First-principles data

Calculations on a Σ5 (001) twist bicrystal of bcc Mo with Al at the interface (substituted for Mo, areal solute concentration 2.01 atoms/nm²) with PBEsol + Landauer transport (remark: the same calculation in r2SCAN missed its lab check on pure metals' clean boundaries; may not be converged) yield a solute contribution to the specific grain boundary resistance of 0.050 fΩ m², a RA of 1.12 fΩ m², a mean electron reflectance of 58.8 % and a Landauer conductance per unit area of 0.5245 ×10¹⁵ S/m².
Calculations on N at the Σ7 (21-30)[0001] symmetric tilt grain boundary in hcp Ru (interstitial, 3.28 solute atoms per nm²) with PBEsol + Landauer transport (remark: the same calculation in r2SCAN missed its lab check on pure metals' clean boundaries) yield a solute contribution to the specific grain boundary resistance of 0.127 fΩ m², a RA of 0.707 fΩ m², a mean electron reflectance of 50.7 % and a Landauer conductance per unit area of 0.7176 ×10¹⁵ S/m².
With PBEsol + Landauer transport, we obtain for C at the Σ5 (210)[001] symmetric tilt grain boundary in fcc Cu (interstitial impurity, 7.0 impurity atoms per nm²) (remark: the same calculation in r2SCAN missed its lab check on pure metals' clean boundaries) a solute contribution to the specific grain boundary resistance of 0.489 fΩ m², a RA of 0.629 fΩ m², a mean electron reflectance of 42.2 % and a Landauer conductance per unit area of 0.6703 ×10¹⁵ S/m².
With LDA + Landauer transport, we obtain for Mn substituting for Ru at the Σ3 (112)[1-10] symmetric tilt grain boundary in CsCl-type RuAl (1.15 solute atoms per nm²) (remark: the same calculation in r2SCAN missed its lab check on pure metals' clean boundaries; what a magnetic solute adds depends strongly on the functional; may not be converged) a solute contribution to the specific grain boundary resistance of 0.13 fΩ m², a RA of 0.748 fΩ m², a mean electron reflectance of 50.5 % and a Landauer conductance per unit area of 0.6756 ×10¹⁵ S/m².
Calculations on W substituting for Sc at the Σ5 (210)[001] symmetric tilt grain boundary in L12 Al3Sc (0.89 solute atoms per nm²) with LAK + Landauer transport (remark: the same calculation in r2SCAN missed its lab check on pure metals' clean boundaries; may not be converged) yield a solute contribution to the specific grain boundary resistance of 0.080 fΩ m², a RA of 1.64 fΩ m², a mean electron reflectance of 48.6 % and a Landauer conductance per unit area of 0.2957 ×10¹⁵ S/m².
Calculations on S at the Σ5 (001) twist grain boundary in fcc Rh (substituting for Rh, 2.77 solute atoms per nm²) with PBEsol + Landauer transport (remark: the same calculation in r2SCAN missed its lab check on pure metals' clean boundaries; the solute changed the boundary's structure; may not be converged) yield a solute contribution to the specific grain boundary resistance of 0.146 fΩ m², a RA of 0.567 fΩ m², a mean electron reflectance of 57.2 % and a Landauer conductance per unit area of 1.009 ×10¹⁵ S/m².
With LAK + Landauer transport, we obtain for substitutional W (Si site) at the (110) twin boundary of NiSi in the MnP structure (with 2.94 solute atoms per square nanometre) (remark: the same calculation in r2SCAN missed its lab check on pure metals' clean boundaries; may not be converged) a solute contribution to the specific grain boundary resistance of 0.82 fΩ m², a RA of 2.00 fΩ m², a mean electron reflectance of 54.6 % and a Landauer conductance per unit area of 0.2724 ×10¹⁵ S/m².
Calculations on W at the Σ5 (210)[001] symmetric tilt grain boundary in fcc Ir (substituted for Ir, areal solute concentration 6.05 atoms/nm²) with LAK + Landauer transport (remark: the same calculation in r2SCAN missed its lab check on pure metals' clean boundaries; may not be converged) yield a solute contribution to the specific grain boundary resistance of 0.652 fΩ m², a RA of 1.14 fΩ m², a mean electron reflectance of 69.7 % and a Landauer conductance per unit area of 0.6130 ×10¹⁵ S/m².
With PBEsol + Landauer transport, we obtain for substitutional Mg on the Ni site at the Σ5(310)[001] symmetric tilt grain boundary of CsCl-type NiAl (with 3.86 solute atoms per square nanometre) (remark: the same calculation in r2SCAN missed its lab check on pure metals' clean boundaries; the solute changed the boundary's structure; may not be converged) a solute contribution to the specific grain boundary resistance of 0.317 fΩ m², a RA of 0.873 fΩ m², a mean electron reflectance of 46.8 % and a Landauer conductance per unit area of 0.5356 ×10¹⁵ S/m².